First-principles data

- Zn2SnO4 (space group P4122), As on Sn's site: r2SCAN number of singly occupied orbitals in the +1 charge state 0.0, number of singly occupied orbitals in the 0 charge state 1
- ceria (CeO2) (space group Fm-3m), substitutional Pb on the Ce site: r2SCAN number of singly occupied orbitals in the +3 charge state 1, number of singly occupied orbitals in the +2 charge state 0.0, number of singly occupied orbitals in the 0 charge state 0.0, number of singly occupied orbitals in the -2 charge state 0.0, Pb local moment for q = +3 (PAW sphere) -0.01 Bohr magnetons
- C-type dysprosium oxide, interstitial Ni: r2SCAN (remark: a lower state may be missing; 4f moments left out) number of singly occupied orbitals in the +4 charge state 0.0, number of singly occupied orbitals in the +3 charge state 1, number of singly occupied orbitals in the +2 charge state 2, number of singly occupied orbitals in the +1 charge state 1, number of singly occupied orbitals in the 0 charge state 0.0, Ni local moment for q = +3 (PAW sphere) 0.83 Bohr magnetons
- ordered Mg0.5Zn0.5O (space group Pmc21), substitutional Na on the Mg site, alloy with an ordered atomic arrangement: r2SCAN number of singly occupied orbitals in the 0 charge state 1, number of singly occupied orbitals in the -1 charge state 0.0
- cubic La2O3 (space group Ia-3), Nb on La's site, on the 24d site with 6 O neighbours at a mean 2.45 Å: r2SCAN (remark: the spin is unsure) number of singly occupied orbitals in the +2 charge state 0.0, number of singly occupied orbitals in the +1 charge state 1, number of singly occupied orbitals in the 0 charge state 0.0, number of singly occupied orbitals in the -1 charge state 1, number of singly occupied orbitals in the -2 charge state 2, Nb local moment for q = +1 (PAW sphere) 0.70 Bohr magnetons
- ordered AlSb0.125As0.875 (space group F-43m), substitutional Ag on the Al site, ordered alloy, 16e site, 4 As neighbours at a mean 2.48 Å: r2SCAN (remark: the spin is unsure) number of singly occupied orbitals in the -1 charge state 1, number of singly occupied orbitals in the -2 charge state 0.0
- MgZnSe2 (space group P-4m2), Ni on Zn's site, an ordered alloy: r2SCAN+rVV10 number of singly occupied orbitals in the +1 charge state 3, number of singly occupied orbitals in the 0 charge state 2, number of singly occupied orbitals in the -1 charge state 1, Ni local moment for q = +1 (PAW sphere) 1.52 Bohr magnetons, Ni local moment for q = 0 (PAW sphere) 1.47 Bohr magnetons, Ni local moment for q = -1 (PAW sphere) 0.92 Bohr magnetons
- cubic zinc sulfide, interstitial Co: r2SCAN (remark: a lower state may be missing) number of singly occupied orbitals in the +2 charge state 3, number of singly occupied orbitals in the +1 charge state 2, number of singly occupied orbitals in the 0 charge state 1, number of singly occupied orbitals in the -1 charge state 0.0, Co local moment for q = +2 (PAW sphere) 2.33 Bohr magnetons, Co local moment for q = +1 (PAW sphere) 1.86 Bohr magnetons
- rhombohedral bismuth telluride (space group R-3m), substitutional Mn on the Bi site: r2SCAN+rVV10 number of singly occupied orbitals in the 0 charge state 4, number of singly occupied orbitals in the -1 charge state 5, Mn local moment for q = 0 (PAW sphere) 4.08 Bohr magnetons, Mn local moment for q = -1 (PAW sphere) 4.40 Bohr magnetons
- orthorhombic tantalum(V) nitride, substitutional Ca on the Ta site, Wyckoff position 4c, coordinated by 6 N at an average distance of 2.08 Å: r2SCAN number of singly occupied orbitals in the -1 charge state 0.0
- zinc-blende CdTe (space group F-43m), interstitial Pt: r2SCAN+rVV10 (remark: the spin is unsure; a lower state may be missing) number of singly occupied orbitals in the +1 charge state 1, number of singly occupied orbitals in the 0 charge state 0.0, Pt local moment for q = +1 (PAW sphere) 0.28 Bohr magnetons
- cubic gallium antimonide, substitutional Pb on the Ga site: r2SCAN+rVV10 number of singly occupied orbitals in the +1 charge state 0.0, number of singly occupied orbitals in the 0 charge state 1, Pb local moment for q = 0 (PAW sphere) 0.05 Bohr magnetons
- ordered Ga0.75Al0.25P (space group P-43m), substitutional Sn on the P site, alloy with an ordered atomic arrangement: r2SCAN (remark: the spin is unsure) number of singly occupied orbitals in the +1 charge state 2, number of singly occupied orbitals in the 0 charge state 1, number of singly occupied orbitals in the -1 charge state 0.0, Sn local moment for q = +1 (PAW sphere) 0.45 Bohr magnetons, Sn local moment for q = 0 (PAW sphere) 0.23 Bohr magnetons
- normal spinel magnesium aluminate, substitutional Si on the O site: r2SCAN (remark: the spin is unsure) number of singly occupied orbitals in the +5 charge state 1, number of singly occupied orbitals in the +4 charge state 0.0, number of singly occupied orbitals in the +2 charge state 0.0, number of singly occupied orbitals in the +1 charge state 3, number of singly occupied orbitals in the 0 charge state 2, number of singly occupied orbitals in the -1 charge state 1
- InAlP2 (space group P-4m2), Cr on In's site: r2SCAN number of singly occupied orbitals in the +1 charge state 2, number of singly occupied orbitals in the 0 charge state 3, number of singly occupied orbitals in the -1 charge state 4, number of singly occupied orbitals in the -2 charge state 5, Cr local moment for q = +1 (PAW sphere) 2.34 Bohr magnetons, Cr local moment for q = 0 (PAW sphere) 2.84 Bohr magnetons
- ZrSiO4 (space group I41/amd), B on Zr's site: r2SCAN number of singly occupied orbitals in the +3 charge state 0.0, number of singly occupied orbitals in the +2 charge state 1, number of singly occupied orbitals in the 0 charge state 1, number of singly occupied orbitals in the -1 charge state 0.0, B local moment for q = +2 (PAW sphere) 0.00 Bohr magnetons
- cubic boron arsenide, substitutional Ag on the B site: r2SCAN (remark: the spin is unsure) number of singly occupied orbitals in the +1 charge state 1, number of singly occupied orbitals in the 0 charge state 0.0, number of singly occupied orbitals in the -1 charge state 1, number of singly occupied orbitals in the -2 charge state 0.0, Ag local moment for q = -1 (PAW sphere) 0.15 Bohr magnetons
- ordered ZnSe0.25S0.75 (space group P-43m), substitutional Zr on the Zn site, alloy with an ordered atomic arrangement: r2SCAN (remark: the spin is unsure) number of singly occupied orbitals in the +2 charge state 0.0, number of singly occupied orbitals in the +1 charge state 1, number of singly occupied orbitals in the 0 charge state 2, Zr local moment for q = +1 (PAW sphere) 0.65 Bohr magnetons, Zr local moment for q = 0 (PAW sphere) 1.17 Bohr magnetons
- Ge4SeS3 (space group P-1), Al on Ge's site, an ordered alloy, on the 2i site with 3 S neighbours at a mean 2.44 Å: r2SCAN+rVV10 number of singly occupied orbitals in the +1 charge state 0.0, number of singly occupied orbitals in the 0 charge state 1, number of singly occupied orbitals in the -1 charge state 0.0, Al local moment for q = 0 (PAW sphere) 0.15 Bohr magnetons
- hafnon (hafnium silicate), interstitial Mn: r2SCAN (remark: a lower state may be missing) number of singly occupied orbitals in the +4 charge state 3, number of singly occupied orbitals in the +3 charge state 4, number of singly occupied orbitals in the +2 charge state 5, number of singly occupied orbitals in the +1 charge state 4, number of singly occupied orbitals in the 0 charge state 3, number of singly occupied orbitals in the -1 charge state 2
- BiSbTe3 (space group P2/m), substitutional Ti on the Bi site, alloy with an ordered atomic arrangement: r2SCAN+rVV10 number of singly occupied orbitals in the +1 charge state 0.0, number of singly occupied orbitals in the 0 charge state 1, Ti local moment for q = 0 (PAW sphere) 0.92 Bohr magnetons
- Al7BN8 (space group Cm), interstitial Fe, alloy with an ordered atomic arrangement: r2SCAN (remark: a lower state may be missing) number of singly occupied orbitals in the +3 charge state 1, number of singly occupied orbitals in the +2 charge state 4, number of singly occupied orbitals in the +1 charge state 3, number of singly occupied orbitals in the 0 charge state 2, number of singly occupied orbitals in the -2 charge state 2, Fe local moment for q = +3 (PAW sphere) 0.91 Bohr magnetons
- LiNbO3-type lithium tantalate, interstitial Pd: r2SCAN (remark: the spin is unsure; a lower state may be missing; the guest may have taken a host atom's site) number of singly occupied orbitals in the +4 charge state 0.0, number of singly occupied orbitals in the +3 charge state 1, number of singly occupied orbitals in the +2 charge state 2, number of singly occupied orbitals in the +1 charge state 1, number of singly occupied orbitals in the 0 charge state 0.0, Pd local moment for q = +3 (PAW sphere) 0.61 Bohr magnetons
- GaAl3P4 (space group P-43m), interstitial Ru, an ordered alloy: r2SCAN (remark: the spin is unsure; a lower state may be missing) number of singly occupied orbitals in the +2 charge state 0.0, number of singly occupied orbitals in the +1 charge state 1, number of singly occupied orbitals in the 0 charge state 2, number of singly occupied orbitals in the -2 charge state 0.0, Ru local moment for q = +1 (PAW sphere) 0.71 Bohr magnetons, Ru local moment for q = 0 (PAW sphere) 1.39 Bohr magnetons